When Au4In2Sb [R-3m, No. 166] is calculated with r²SCAN, the lattice parameter a is 3.775 Å, the unit-cell parameter c is 37.84 Å, the density ρ is 12.15 g/cc, the mean nearest-neighbour (NN) spacing is 2.819 Å and the smallest interatomic separation is 2.798 Å.